Computed values

## Co in P6₃/mmc, #194, randomly distributed substitutional Si on Co sites, 3.1 per 100 host sites, ferromagnetic initial configuration
LDA on PBEsol geometries results
mean size of an atom's magnetic moment: 1.40 μB
largest size of an atom's magnetic moment: 1.53 μB

## a-FeSi₂, melt-quenched, begun with parallel moments
r2SCAN on PBEsol geometries results
remark: some moments ended antiparallel, which may not be the lowest order; this functional tends to overestimate metals' moments; a learned potential made the glass
mean size of an atom's magnetic moment: 0.08 μB
largest size of an atom's magnetic moment: 1.26 μB

## Os₂Al₃ in I4/mmm, #139, chemical (antisite) disorder, long-range order parameter 0.75, where 1 is ordered and 0 random, begun with parallel moments
DFT-PBEsol results
mean size of an atom's magnetic moment: 0.01 μB
largest size of an atom's magnetic moment: 1.00 μB

## CoSi in P2₁3, #198, Si lattice sites left vacant at random, 24% of Si sites or 12.0 defects per 100 total sites, initial magnetic moments parallel
DFT-PBEsol results
mean size of an atom's magnetic moment: 0.12 μB
largest size of an atom's magnetic moment: 1.30 μB